Nb2TaV2Al [C2/m, no. 12], strained +1.5% in shear between [001] and [010]
functional: r2SCAN
DOS near E_F (about ±0.2 eV): 0.920 states/eV per atom
strain energy E_s: 0.798 meV atom⁻¹
stress in shear: 1.059 GPa

Ti4NbMoNi2 [P4/mmm]
functional: LDA
DOS near E_F (about ±0.2 eV): 1.005 states/eV per atom